We ran r²SCAN on La2PtCu3 [#25] and found that its DOS near EF (about ±0.4 eV) is 0.610 states/eV per atom.